Computed values

compound  symmetry  functional  unscreened plasma energy of the conduction electrons [eV]  minimum principal-axis bare plasma energy ħω_p,min [eV]  position of the lowest plasmon resonance [eV]  extent of the optically clear region above the plasmon energy [eV]  solar-weighted absorptance of an optically thick sample [%]  fraction of daylight transmitted by a 10-nm-thick film [%]
monoclinic La$_6$SbAs$_2$S$_3$  C2/m  r²SCAN+rVV10  3.56  3.34  1.42  0.30  60  59